[r2SCAN meta-GGA] Al2WO6 in P-31m: κ_lat along the highest-conductivity axis (T = 300 K, r²SCAN) = 25.78 W m-1 K-1